Simulation summary

With r2SCAN, we obtain for Y2CrO6 in I-42m a powder SHG coefficient of 0.09 pm/V, a maximum SHG coefficient d for parallel pump and harmonic polarizations of 0.13 pm/V and a Miller coefficient of 0.003 pm/V.
Calculations on ScSnTaO6 in P4_2nm with r2SCAN yield a powder SHG coefficient of 1.69 pm/V, a maximum SHG coefficient d for parallel pump and harmonic polarizations of 2.12 pm/V and a Miller coefficient of 0.038 pm/V.
With r2SCAN, we obtain for Ba2YInTe5 in Cmc2_1 a powder SHG coefficient of 42.9 pm/V, a maximum SHG coefficient d for parallel pump and harmonic polarizations of 76.7 pm/V and a Miller coefficient of 0.152 pm/V.
Calculations on La2GeMoO8 in I-4 with r2SCAN yield a powder SHG coefficient of 3.16 pm/V, a maximum SHG coefficient d for parallel pump and harmonic polarizations of 4.31 pm/V and a Miller coefficient of 0.089 pm/V.
With r2SCAN, we obtain for zinc-blende AlP in F-43m a powder SHG coefficient of 13.7 pm/V, a maximum SHG coefficient d for parallel pump and harmonic polarizations of 18.7 pm/V, an index of refraction of 2.706 and a Miller coefficient of 0.054 pm/V. When AlP (F-43m) is measured, the refractive index is 3 (zincblende, at 500 nm).
With r2SCAN, we obtain for TmNiSb in F-43m a powder SHG coefficient of 171 pm/V, a maximum SHG coefficient d for parallel pump and harmonic polarizations of 233 pm/V, an index of refraction of 4.064 and a Miller coefficient of 0.046 pm/V.
Calculations on Cu3MoO3F3 in R3 with r2SCAN yield a powder SHG coefficient of 48.3 pm/V, a maximum SHG coefficient d for parallel pump and harmonic polarizations of 63.1 pm/V and a Miller coefficient of 0.084 pm/V.
With r2SCAN, we obtain for SrLa3MgAlO8 in Amm2 a powder SHG coefficient of 1.60 pm/V, a maximum SHG coefficient d for parallel pump and harmonic polarizations of 2.13 pm/V and a Miller coefficient of 0.047 pm/V.